We ran LDA on Ruddlesden-Popper Sr2TiO4 ((001) film at +3% biaxial strain, space group Aea2, the ideal Ruddlesden-Popper cell's axes a ≤ b) (remark: not checked against measurements; functionals give different space groups; the cell is polar, so this may be a frozen ferroelectric's response) and found that its ionic polarisation using formal charges is 13.8 μC/cm2. When rutile TiO2 with 1 Ti replaced by Al and 1 by Ta in a supercell of 8 formula units (MoO2-clamped (110) epitaxial film, most stable arrangement identified, space group Cm, ideal rutile axis convention with a ≤ b) is calculated with LDA (remark: not checked against measurements; for one orientation of the dopants; the cell is polar, so this may be a frozen ferroelectric's response; undoped rutile TiO2 comes out much too soft; includes local shifts around the defects), the ionic polarisation using formal charges is 3.5 μC/cm2. We ran PBEsol on the perovskite phase of SrTiO3 ((001) film clamped to the lattice of SrIrO3, space group Ima2, pseudocubic axes a ≤ b) (remark: not checked against measurements; the cell is polar, so this may be a frozen ferroelectric's response; omits the quantum motion that keeps real SrTiO3 non-polar) and found that its ionic polarisation using formal charges is 18.6 μC/cm2. We ran PBEsol on perovskite SrTiO3 with 1 Ti for Sr and 1 Sr vacancy in 8 formula units (lowest arrangement found, stress-free, space group P1, pseudocubic axes a ≤ b ≤ c) (remark: not checked against measurements; functionals give different space groups; the cell is polar, so this may be a frozen ferroelectric's response; omits the quantum motion that keeps real SrTiO3 non-polar; includes local shifts around the defects) and found that its ionic polarisation using formal charges is 48.1 μC/cm2. We ran r2SCAN+rVV10 on a rutile TiO2/HfO2 (100) superlattice (3/1 cation-layer stacking, stress-free, P2 symmetry, ideal rutile axes) (remark: not checked against measurements; the cell is polar, so this may be a frozen ferroelectric's response; undoped rutile TiO2 comes out much too soft) and found that its ionic polarisation using formal charges is 16.6 μC/cm2. When rutile-type TiO2 incorporating 1 Be on the Ti sublattice and 1 Be in the interstices per 8 formula units (most stable configuration found, cell and ions fully relaxed, P1 symmetry, ideal rutile axes (a ≤ b)) is calculated with PBEsol (remark: not checked against measurements; the rutile cell is partly reconstructed; the cell is polar, so this may be a frozen ferroelectric's response; undoped rutile TiO2 comes out much too soft; includes local shifts around the defects), the ionic polarisation using formal charges is 32.9 μC/cm2. When the perovskite phase of BiAlO3 (relaxed to zero stress, R3c symmetry, referred to the pseudocubic cell with a ≤ b ≤ c) is calculated with LDA (remark: not checked against measurements; the cell is polar, so this may be a frozen ferroelectric's response), the ionic polarisation using formal charges is 48.3 μC/cm2. When a perovskite-type SrTiO3/BaTiO3 superlattice with (111) interfaces (alternating 1 and 3 cation layers, zero stress, space group R3m, pseudocubic axes with a ≤ b ≤ c) is calculated with PBEsol (remark: not checked against measurements; the cell is polar, so this may be a frozen ferroelectric's response; omits the quantum motion that keeps real SrTiO3 non-polar), the ionic polarisation using formal charges is 20.9 μC/cm2. We ran PBEsol on rutile-type TiO2 with 1 substitutional B on the Ti sublattice and 1 interstitial H per 8-formula-unit cell (most stable configuration found, cell and ions fully relaxed, P1 symmetry, ideal rutile axes (a ≤ b)) (remark: not checked against measurements; the cell is polar, so this may be a frozen ferroelectric's response; undoped rutile TiO2 comes out much too soft; includes local shifts around the defects) and found that its ionic polarisation using formal charges is 33.2 μC/cm2. We ran LDA on a (110) superlattice of perovskite SrTiO3 and BaZrO3 (3 and 1 cation planes in turn, stress-free, space group Pmc21, pseudocubic axes a ≤ b) (remark: not checked against measurements; the cell is polar, so this may be a frozen ferroelectric's response; its symmetry isn't settled; omits the quantum motion that keeps real SrTiO3 non-polar) and found that its ionic polarisation using formal charges is 16.6 μC/cm2. We ran LDA on the layered Ruddlesden-Popper perovskite Ba2TiO4 ((001) film, 0% epitaxial strain, I4/mmm phase, ideal RP cell axes, a ≤ b) (remark: not checked against measurements; functionals disagree on whether it's polar) and found that its ionic polarisation using formal charges is 0.0 μC/cm2. We ran PBEsol on an anatase cell of 8 TiO2 units with 3 of its titanium atoms replaced by zirconium (SG P2, 1 SQS cell, unstressed, ideal-anatase axes a ≤ b) (remark: not checked against measurements; the cell is polar, so this may be a frozen ferroelectric's response; includes local shifts around the defects) and found that its ionic polarisation using formal charges is 2.0 μC/cm2. We ran LDA on nonstoichiometric perovskite SrTiO3 missing 1 Sr and 1 O per 8-formula-unit supercell (lowest arrangement found, stress-free, space group Amm2, pseudocubic axes a ≤ b ≤ c) (remark: not checked against measurements; functionals disagree on whether it's polar; the cell is polar, so this may be a frozen ferroelectric's response; omits the quantum motion that keeps real SrTiO3 non-polar; includes local shifts around the defects) and found that its ionic polarisation using formal charges is 13.0 μC/cm2. We ran PBEsol on rutile TiO2 with 2 Ti replaced by In and 2 by Sb in a supercell of 8 formula units (lowest-energy config. found, stress = 0, SG Cm, ideal rutile axes, a ≤ b) (remark: not checked against measurements; functionals disagree on whether it's polar; the cell is polar, so this may be a frozen ferroelectric's response; undoped rutile TiO2 comes out much too soft; includes local shifts around the defects) and found that its ionic polarisation using formal charges is 8.7 μC/cm2. We ran r2SCAN+rVV10 on Ca-doped BaTiO3 perovskite (2 Ca replacing Ba per 8 f.u.) (one quasirandom cell at its zero-stress lattice parameters, P4mm space group, pseudocubic axes ordered a ≤ b ≤ c) (remark: not checked against measurements; the perovskite cell's tilts and polarity may come from its cation order; the cell is polar, so this may be a frozen ferroelectric's response; includes local shifts around the defects) and found that its ionic polarisation using formal charges is 28.2 μC/cm2. When Y/F co-substituted rutile TiO2 (1 Ti-site Y and 1 O-site F per 16 f.u.) (lowest-energy config. found, stress = 0, SG Cm, ideal rutile axes, a ≤ b) is calculated with LDA (remark: not checked against measurements; the rutile cell can't hold a distortion that may lower it; functionals disagree on how polar it is; the cell is polar, so this may be a frozen ferroelectric's response; undoped rutile TiO2 comes out much too soft; includes local shifts around the defects), the ionic polarisation using formal charges is 1.8 μC/cm2. When Zr-doped rutile TiO2 (1 Zr replacing Ti in 8 formula units) ((110) film coherently strained to RuO2, space group P1, ideal rutile axes with a ≤ b) is calculated with r2SCAN+rVV10 (remark: not checked against measurements; functionals give different space groups; for one orientation of the dopants; the cell is polar, so this may be a frozen ferroelectric's response; undoped rutile TiO2 comes out much too soft; includes local shifts around the defects), the ionic polarisation using formal charges is 4.0 μC/cm2. When Hf-doped SrTiO3 perovskite (1 Hf replacing Ti per 4 f.u.) (coherently strained (110) film, biaxial ε∥ = -2%, P1 symmetry, referred to pseudocubic axes with b ≥ a) is calculated with PBEsol (remark: not checked against measurements; for one orientation of the dopants; the cell is polar, so this may be a frozen ferroelectric's response; omits the quantum motion that keeps real SrTiO3 non-polar; includes local shifts around the defects), the ionic polarisation using formal charges is 9.3 μC/cm2. We ran LDA on the perovskite phase of SrTiO3 ((110) film clamped to the lattice of SrRuO3, space group Cc, pseudocubic axes a ≤ b) (remark: not checked against measurements; functionals disagree on how polar it is; the cell is polar, so this may be a frozen ferroelectric's response; omits the quantum motion that keeps real SrTiO3 non-polar) and found that its ionic polarisation using formal charges is 2.9 μC/cm2. When perovskite CaTiO3 with 2 N substituting for O and 1 O vacancy per 8 formula units (lowest-energy config. found, stress = 0, SG P1, pseudocubic a ≤ b ≤ c) is calculated with LDA (remark: not checked against measurements; the cell is polar, so this may be a frozen ferroelectric's response; includes local shifts around the defects), the ionic polarisation using formal charges is 5.0 μC/cm2. We ran LDA on anatase-phase TiO2 with 1 Ba substituted for Ti and 1 O atom removed in a cell of 12 formula units (lowest in energy of the arrangements tried, cell shape and volume relaxed, space group P1, parent anatase cell axes with a ≤ b) (remark: not checked against measurements; the anatase cell is partly reconstructed; the cell is polar, so this may be a frozen ferroelectric's response; includes local shifts around the defects) and found that its ionic polarisation using formal charges is 15.7 μC/cm2. We ran LDA on TiO2:Al (rutile, 2 Al_Ti + 1 V_O in 16 f.u.) (epitaxial (101) film at a biaxial strain of -1%, most stable of the arrangements tested, P1 structure, in the ideal rutile frame) (remark: not checked against measurements; the rutile cell can't hold a distortion that may lower it; for one orientation of the dopants; the cell is polar, so this may be a frozen ferroelectric's response; undoped rutile TiO2 comes out much too soft; includes local shifts around the defects) and found that its ionic polarisation using formal charges is 7.8 μC/cm2. We ran PBEsol on Ba-doped SrTiO3 perovskite (4 Ba replacing Sr per 8 f.u.) (one quasi-random cell, (001) film clamped to the lattice of SrMoO3, space group Cc, pseudocubic axes a ≤ b) (remark: not checked against measurements; for one orientation of the dopants; the cell is polar, so this may be a frozen ferroelectric's response; omits the quantum motion that keeps real SrTiO3 non-polar; includes local shifts around the defects) and found that its ionic polarisation using formal charges is 19.2 μC/cm2. We ran PBEsol on perovskite SrTiO3:La,Al (1 La_Sr + 1 Al_Ti per 4 f.u.) (lowest arrangement found, (110) film clamped to the lattice of SrRuO3, space group P1, pseudocubic axes a ≤ b) (remark: not checked against measurements; functionals disagree on how polar it is; for one orientation of the dopants; the cell is polar, so this may be a frozen ferroelectric's response; omits the quantum motion that keeps real SrTiO3 non-polar; includes local shifts around the defects) and found that its ionic polarisation using formal charges is 5.3 μC/cm2. When anatase TiO2:In,Mo (2 In and 1 Mo at Ti sites, 8-formula-unit cell) (lowest in energy of the arrangements tried, cell shape and volume relaxed, space group P1, parent anatase cell axes with a ≤ b) is calculated with r2SCAN+rVV10 (remark: not checked against measurements; the cell is polar, so this may be a frozen ferroelectric's response; includes local shifts around the defects), the ionic polarisation using formal charges is 3.8 μC/cm2. When Hf-doped rutile TiO2 (1 Hf replacing Ti in 8 formula units) (pseudomorphic (101) film on MoO2, P1 symmetry, referred to the ideal rutile axes) is calculated with r2SCAN+rVV10 (remark: not checked against measurements; for one orientation of the dopants; the cell is polar, so this may be a frozen ferroelectric's response; undoped rutile TiO2 comes out much too soft; includes local shifts around the defects), the ionic polarisation using formal charges is 6.2 μC/cm2. We ran LDA on anatase-phase TiO2 with 2 Y substituted for Ti and 1 O atom removed in a cell of 16 formula units (most favorable arrangement found, cell and ions relaxed, space group Pm, axes referred to ideal anatase, a ≤ b) (remark: not checked against measurements; the anatase cell is probably only metastable; functionals disagree on whether it's polar; the cell is polar, so this may be a frozen ferroelectric's response; includes local shifts around the defects) and found that its ionic polarisation using formal charges is 1.9 μC/cm2. When the perovskite phase of CaTiO3 ((111) film at +2% biaxial strain, space group Pc, pseudocubic axes a ≤ b ≤ c) is calculated with PBEsol (remark: not checked against measurements; the cell is polar, so this may be a frozen ferroelectric's response), the ionic polarisation using formal charges is 14.9 μC/cm2. We ran PBEsol on a perovskite-type SrTiO3/BaZrO3 superlattice with (001) interfaces (2 and 2 cation planes in turn, stress-free, space group Pc, pseudocubic axes a ≤ b) (remark: not checked against measurements; the cell is polar, so this may be a frozen ferroelectric's response; omits the quantum motion that keeps real SrTiO3 non-polar) and found that its ionic polarisation using formal charges is 19.9 μC/cm2. When the perovskite phase of SrTiO3 (coherent epitaxial (001) film on CaRuO3 substrate, space group I4cm, axes apc ≤ bpc) is calculated with PBEsol (remark: not checked against measurements; the cell is polar, so this may be a frozen ferroelectric's response; omits the quantum motion that keeps real SrTiO3 non-polar), the ionic polarisation using formal charges is 17.0 μC/cm2. When rutile TiO2 with 1 Ti replaced by La and 1 by V in a supercell of 8 formula units (most stable configuration found, cell and ions fully relaxed, P1 symmetry, ideal rutile axes (a ≤ b)) is calculated with r2SCAN+rVV10 (remark: not checked against measurements; the rutile cell is partly reconstructed; the cell is polar, so this may be a frozen ferroelectric's response; undoped rutile TiO2 comes out much too soft; includes local shifts around the defects), the ionic polarisation using formal charges is 15.2 μC/cm2. We ran PBEsol on Ca-doped SrTiO3 perovskite (4 Ca replacing Sr per 8 f.u.) (one special quasirandom structure, (001) film biaxially strained by +1%, Pm phase, pseudocubic a ≤ b) (remark: not checked against measurements; the perovskite cell's tilts and polarity may come from its cation order; for one orientation of the dopants; the cell is polar, so this may be a frozen ferroelectric's response; omits the quantum motion that keeps real SrTiO3 non-polar; includes local shifts around the defects) and found that its ionic polarisation using formal charges is 31.8 μC/cm2.